First-principles data

At the r2SCAN+D4 level, C3H6N8 (P-1) (remark: doubtful) shows a mean electron mass of 4.13 electron masses.
According to mBJ, perovskite MgGeO3 has a mean electron mass of 0.47 electron masses.